Calculated properties

According to AMSET without the carriers' screening of phonons (r2SCAN's bands fitted to HSE06's, with spin-orbit coupling), AgScTe₂ (P3m1) (temperature: 900, bands: hse06, carriers: electrons, doping: 19) has a μ_e (AMSET, 900 K) of 7 cm² V⁻¹ s⁻¹, an AMSET electron mobility along the second-best axis at 900 K of 9 cm² V⁻¹ s⁻¹, a POP share of the total electron scattering rate at 900 K (pure crystal) of 92 %, an inverse electron lifetime due to polar phonons in the impurity-free crystal at 900 K of 254.8 per ps, a μ_e (n = 10¹⁹ cm⁻³, 900 K, AMSET) of 7 cm² V⁻¹ s⁻¹ and an electrical conductivity σ calculated with AMSET for 10¹⁹ cm⁻³ electron doping at 900 K of 11 S/cm.
At the AMSET without the carriers' screening of phonons (r2SCAN's bands fitted to HSE06's, with spin-orbit coupling) level, TlScSe₂ (P6₃/mmc) (temperature: 900, bands: hse06, carriers: electrons, doping: 19) shows a μ_e (AMSET, 900 K) of 3 cm² V⁻¹ s⁻¹, an AMSET electron mobility along the second-best axis at 900 K of 3 cm² V⁻¹ s⁻¹, a POP share of the total electron scattering rate at 900 K (pure crystal) of 95 %, an inverse electron lifetime due to polar phonons in the impurity-free crystal at 900 K of 447.3 per ps, a μ_e (n = 10¹⁹ cm⁻³, 900 K, AMSET) of 3 cm² V⁻¹ s⁻¹ and an electrical conductivity σ calculated with AMSET for 10¹⁹ cm⁻³ electron doping at 900 K of 4 S/cm.
At the AMSET without the carriers' screening of phonons (r2SCAN's bands fitted to HSE06's, with spin-orbit coupling) level, ordered Cu₂Cd₀.₅Zn₀.₅O₄ (P2/c) shows a μ_e (AMSET, 900 K) of 2 cm² V⁻¹ s⁻¹, an n-type PF_max at 900 K calculated with AMSET of 6.2 μW/(cm K²), an AMSET thermopower at n = 10¹⁹ cm⁻³ and T = 900 K of -517 μV K⁻¹, a zT_max (n-type, 900 K, assumed κ_lat) of 0.44, an AMSET electron mobility along the second-best axis at 900 K of 3 cm² V⁻¹ s⁻¹ and an inverse electron lifetime due to polar phonons in the impurity-free crystal at 900 K of 385.4 per ps.
According to AMSET without the carriers' screening of phonons (r2SCAN's bands fitted to HSE06's, with spin-orbit coupling), Ag3Ge2Si3P6 (I-43m) (temperature: 900, bands: hse06, carriers: electrons, doping: 19) has a μ_e (AMSET, 900 K) of 154 cm² V⁻¹ s⁻¹, an AMSET electron mobility along the second-best axis at 900 K of 154 cm² V⁻¹ s⁻¹, a POP share of the total electron scattering rate at 900 K (pure crystal) of 96 %, an inverse electron lifetime due to polar phonons in the impurity-free crystal at 900 K of 30.0 per ps, a μ_e (n = 10¹⁹ cm⁻³, 900 K, AMSET) of 117 cm² V⁻¹ s⁻¹ and an electrical conductivity σ calculated with AMSET for 10¹⁹ cm⁻³ electron doping at 900 K of 191 S/cm.
According to AMSET without the carriers' screening of phonons (r2SCAN's bands fitted to HSE06's, with spin-orbit coupling), CdSb2I2 (R-3m) (temperature: 900, bands: hse06, carriers: electrons, doping: 19) has a μ_e (AMSET, 900 K) of 12 cm² V⁻¹ s⁻¹, an AMSET electron mobility along the second-best axis at 900 K of 13 cm² V⁻¹ s⁻¹, a POP share of the total electron scattering rate at 900 K (pure crystal) of 91 %, an inverse electron lifetime due to polar phonons in the impurity-free crystal at 900 K of 226.8 per ps, a μ_e (n = 10¹⁹ cm⁻³, 900 K, AMSET) of 11 cm² V⁻¹ s⁻¹ and an electrical conductivity σ calculated with AMSET for 10¹⁹ cm⁻³ electron doping at 900 K of 18 S/cm.
At the AMSET without the carriers' screening of phonons (r2SCAN's bands fitted to HSE06's, with spin-orbit coupling) level, Cd₂Te₃O₈ (C2) shows a μ_e (AMSET, 900 K) of 1 cm² V⁻¹ s⁻¹, an n-type PF_max at 900 K calculated with AMSET of 0.9 μW/(cm K²), an AMSET thermopower at n = 10¹⁹ cm⁻³ and T = 900 K of -459 μV K⁻¹, a zT_max (n-type, 900 K, assumed κ_lat) of 0.08, an AMSET electron mobility along the second-best axis at 900 K of 1 cm² V⁻¹ s⁻¹ and an inverse electron lifetime due to polar phonons in the impurity-free crystal at 900 K of 1301.0 per ps.
At the AMSET without the carriers' screening of phonons (r2SCAN's bands fitted to HSE06's, with spin-orbit coupling) level, SrLa₂C₆ (P2₁/c) (temperature: 900, bands: hse06, carriers: electrons, doping: 19) shows a μ_e (AMSET, 900 K) of 6 cm² V⁻¹ s⁻¹, an AMSET electron mobility along the second-best axis at 900 K of 4 cm² V⁻¹ s⁻¹, a POP share of the total electron scattering rate at 900 K (pure crystal) of 94 %, an inverse electron lifetime due to polar phonons in the impurity-free crystal at 900 K of 370.7 per ps, a μ_e (n = 10¹⁹ cm⁻³, 900 K, AMSET) of 6 cm² V⁻¹ s⁻¹ and an electrical conductivity σ calculated with AMSET for 10¹⁹ cm⁻³ electron doping at 900 K of 10 S/cm.
At the AMSET without the carriers' screening of phonons (r2SCAN's bands fitted to HSE06's, with spin-orbit coupling) level, Zn3As2Se6 (I-43m) (temperature: 900, bands: hse06, carriers: electrons, doping: 19) shows a μ_e (AMSET, 900 K) of 6 cm² V⁻¹ s⁻¹, an AMSET electron mobility along the second-best axis at 900 K of 6 cm² V⁻¹ s⁻¹, a POP share of the total electron scattering rate at 900 K (pure crystal) of 92 %, an inverse electron lifetime due to polar phonons in the impurity-free crystal at 900 K of 237.3 per ps, a μ_e (n = 10¹⁹ cm⁻³, 900 K, AMSET) of 5 cm² V⁻¹ s⁻¹ and an electrical conductivity σ calculated with AMSET for 10¹⁹ cm⁻³ electron doping at 900 K of 8 S/cm.
At the AMSET without the carriers' screening of phonons (r2SCAN's bands fitted to HSE06's, with spin-orbit coupling) level, WO3 (P21/c) (temperature: 900, bands: hse06, carriers: electrons, doping: 19) shows a μ_e (AMSET, 900 K) of 5 cm² V⁻¹ s⁻¹, an AMSET electron mobility along the second-best axis at 900 K of 6 cm² V⁻¹ s⁻¹, a POP share of the total electron scattering rate at 900 K (pure crystal) of 83 %, an inverse electron lifetime due to polar phonons in the impurity-free crystal at 900 K of 403.3 per ps, a μ_e (n = 10¹⁹ cm⁻³, 900 K, AMSET) of 5 cm² V⁻¹ s⁻¹ and an electrical conductivity σ calculated with AMSET for 10¹⁹ cm⁻³ electron doping at 900 K of 8 S/cm.
According to AMSET without the carriers' screening of phonons (r2SCAN's bands fitted to HSE06's, with spin-orbit coupling), RbCuHfS₃ (Cmcm) (temperature: 900, bands: hse06, carriers: electrons, doping: 19) has a μ_e (AMSET, 900 K) of 3 cm² V⁻¹ s⁻¹, an AMSET electron mobility along the second-best axis at 900 K of 0.0 cm² V⁻¹ s⁻¹, a POP share of the total electron scattering rate at 900 K (pure crystal) of 98 %, an inverse electron lifetime due to polar phonons in the impurity-free crystal at 900 K of 848.8 per ps, a μ_e (n = 10¹⁹ cm⁻³, 900 K, AMSET) of 3 cm² V⁻¹ s⁻¹ and an electrical conductivity σ calculated with AMSET for 10¹⁹ cm⁻³ electron doping at 900 K of 4 S/cm.
According to AMSET without the carriers' screening of phonons (r2SCAN's bands fitted to HSE06's, with spin-orbit coupling), Ag₂PdO₃ (P6₃cm) has a μ_e (AMSET, 900 K) of 33 cm² V⁻¹ s⁻¹, an n-type PF_max at 900 K calculated with AMSET of 35.2 μW/(cm K²), an AMSET thermopower at n = 10¹⁹ cm⁻³ and T = 900 K of -452 μV K⁻¹, a zT_max (n-type, 900 K, assumed κ_lat) of 1.47, an AMSET electron mobility along the second-best axis at 900 K of 30 cm² V⁻¹ s⁻¹ and an inverse electron lifetime due to polar phonons in the impurity-free crystal at 900 K of 60.1 per ps.
At the AMSET without the carriers' screening of phonons (r2SCAN's bands fitted to HSE06's, with spin-orbit coupling) level, FeSi₂ (Cmce) shows a μ_e (AMSET, 900 K) of 1 cm² V⁻¹ s⁻¹, an n-type PF_max at 900 K calculated with AMSET of 14.4 μW/(cm K²), an AMSET thermopower at n = 10¹⁹ cm⁻³ and T = 900 K of -683 μV K⁻¹, a zT_max (n-type, 900 K, assumed κ_lat) of 1.07, an AMSET electron mobility along the second-best axis at 900 K of 1 cm² V⁻¹ s⁻¹ and an inverse electron lifetime due to polar phonons in the impurity-free crystal at 900 K of 161.1 per ps.